Simulation summary

With rev-vdW-DF2, we obtain for the reaction CH2CC* → CH2C* + C* on Ru(0001) (remark: this method missed its lab check) an E_a from the adsorbed reactant of 1.02 eV.
With r2SCAN+rVV10//rev-vdW-DF2, we obtain for the reaction MoH2Cp2* → MoH2(cyclo[CCHCHCHCH])(Cp)* + H* on Mo(110) precovered with 1.1 (Cp) per nm² (1.75 nm² surface supercell) (remark: the same calculation in rev-vdW-DF2 missed its lab check on clean surfaces' barriers; it may split as it lands) an E_a from the adsorbed reactant of 0.98 eV.
Calculations on H2O* → OH* + H* on the Si/Ti-terminated C54-TiSi2(131) surface (lattice parameters a < b < c) with r2SCAN+rVV10//rev-vdW-DF2 (remark: the same calculation in rev-vdW-DF2 missed its lab check) yield an E_a from the adsorbed reactant of 0.55 eV and an apparent activation barrier, referenced to the gas-phase reactant of -0.70 eV.
With optB88-vdW//rev-vdW-DF2, we obtain for the reaction N2H4* → NH2NH* + H* on Rh(211) (remark: the same calculation in rev-vdW-DF2 missed its lab check) an E_a from the adsorbed reactant of 0.77 eV and an apparent activation barrier, referenced to the gas-phase reactant of -0.98 eV.
With r2SCAN+rVV10//rev-vdW-DF2, we obtain for CHNCH(a) → CHNC(a) + H(a) on the Ir(111) facet (remark: the same calculation in rev-vdW-DF2 missed its lab check) an E_a from the adsorbed reactant of 0.62 eV.